Calculated properties

Calculations on MoFe3B4 (No. 2) with r2SCAN meta-GGA yield a DOS near EF (about ±0.4 eV) of 0.441 states/eV per atom, a degree of spin polarisation around EF of -37.70 %, a largest on-site spin moment of 2.520 μ_B and a relative energy vs. Pm ordering of 31.59 meV per atom.
Calculations on BaCrMoO6 (No. 8) with DFT (PBEsol) yield a ΔHf of -2.21 eV atom⁻¹.
Calculations on lanthanum vanadium trioxide (LaVO3) (No. 74) with DFT (PBEsol) yield a lattice parameter a of 5.433 angstrom, a cell parameter along the b axis of 7.681 angstrom, a unit-cell parameter c of 5.504 angstrom, a theoretical density of 6.877 g/cm^3 and a mean nearest-neighbour (NN) spacing of 2.047 angstrom.
With OFR2, we obtain for MoFe2Pt3 (P4/mmm) (-0.8% biaxial strain in the (001) plane) a net magnetization of 1.10 Bohr magnetons per atom.
With MACE-MPA-0 (machine-learned potential), we obtain for Pb2BiNbO6 (C2/m) a volume of 15.6 Å^3/atom.
With HSE06 hybrid DFT, we obtain for NpSi (No. 11) a DOS near EF (about ±0.4 eV) of 0.675 states/eV per atom and a largest on-site spin moment of 3.458 μ_B.
With HISS, we obtain for C4H5BrClN3 (No. 2) (+3% equibiaxial strain in (001)) a calculated direct band gap of 4.092 eV and a mh* (harmonic average over directions) of 2.332 m0.
Calculations on UPt (No. 63) (+1.2% equibiaxial strain in (001)) with DFT (PBEsol) yield a strain component in the direction normal to (001) of -1.755 %.
With HSE06 hybrid DFT, we obtain for Nb5Pd2 (No. 139) a volume of 17.0 Å^3/atom.
Calculations on RaFe2Bi2 (No. 139) (lattice fixed to that of RaMn2Bi2) with DFT (PBEsol) yield a mean nearest-neighbour (NN) spacing of 2.931 angstrom and a mean distance between the iron site and the 4 closest atoms of 2.720 angstrom.
With DFT (PBEsol), we obtain for K4Au4SnGe (C2) a DOS near EF (about ±0.2 eV) of 0.255 states/eV per atom.
Calculations on ordered Mg0.2Zn0.8O (No. 71) ((001) in-plane biaxial strain of +2%, no out-of-plane cell relaxation) with DFT (PBEsol) (remark: doubtful) yield a mh* (harmonic average over directions) of 0.894 m0.
Calculations on NbZr5N5 (No. 12) with r2SCAN meta-GGA yield a theoretical density of 7.252 g/cm^3, a mean nearest-neighbour (NN) spacing of 2.235 angstrom, a lattice parameter a of 10.17 angstrom, a cell parameter along the b axis of 4.587 angstrom, a unit-cell parameter c of 6.424 angstrom and a ∠(a, c) of the conventional cell of 108.9 °.
Calculations on HfMn2Ni9 (P4/mmm) (+1.5% uniaxial strain along [100], other dimensions held) with DFT (PBEsol) yield a net magnetization of 0.75 Bohr magnetons per atom.
Calculations on ordered Sc0.75In0.25N (No. 221) ((001) in-plane biaxial strain of +2%, no out-of-plane cell relaxation) with DFT (PBEsol) yield a softest optical mode frequency at q = 0 (negative if unstable) of 147.9 cm⁻¹.
Calculations on NiZrO3 (No. 148) (lattice fixed to that of NiTiO3) with DFT (PBEsol) yield a net magnetization of 0.40 Bohr magnetons per atom.